formula, symmetry, method, result
Ba2CuAs2, C2/m, r2SCAN+rVV10, bulk modulus K 50 GPa
C14H18ClN3O4, P-1, r2SCAN+rVV10, average volume of carbon atoms by Bader partitioning 9.6 Å³; average volume of hydrogen atoms by Bader partitioning 4.4 Å³; average volume of oxygen atoms by Bader partitioning 18.3 Å³; average volume of nitrogen atoms by Bader partitioning 12.2 Å³; average volume of chlorine atoms by Bader partitioning 34.9 Å³
Sr2Ta2O7 (strontium pyrotantalate), Fd-3m, r²SCAN, bulk/shear modulus ratio 1.60; longitudinal sound velocity 6.55 km/s; speed of sound (transverse waves) 3.82 km/s; average sound speed v_avg 4.24 km/s; ΘD 528 K; theoretical minimum κL 1.4 W m-1 K-1
CsCu3TiSe4, P21/m, r2SCAN+SOC, valence-band spin splitting 0.00 meV; k-linear spin-splitting coefficient of the valence band 0.00 eV Å; spin splitting ΔCB 0.00 meV; k-linear conduction-band spin-splitting coefficient 0.00 eV Å
SrSc(PO4)2, C2/m, HSE, calculated direct gap Eg^dir 2.34 eV
A-site-ordered perovskite GdCu3Mn4O12, -, HSE, calculated band gap in one spin channel 3.37 eV
MgMnTaO6, P42nm, r2SCAN+U, calculated energy gap 0.00 eV
HfTi2AuN, P4/mmm, r²SCAN, Hf 5d orbital occupancy per atom 3.0; barycentre of the filled part of the Hf 5d band referenced to the Fermi energy -2.83 eV; Ti 3d orbital occupancy per atom 2.8; barycentre of the filled part of the Ti 3d band referenced to the Fermi energy -1.97 eV; Au 5d orbital occupancy per atom 9.5; barycentre of the filled part of the Au 5d band referenced to the Fermi energy -5.24 eV